Formula & Space group & Functional & Spectral extent of optical hyperbolicity [eV] & Average interband dielectric loss factor ε″ over the 800–2500 nm band \\
\hline
rhombohedral HfPt4Al3 & R-3m & DFT (r2SCAN) & 0.00 & 41 \\
tetragonal YScPd14 & P4/mmm & DFT (r2SCAN) & 0.00 & 45 \\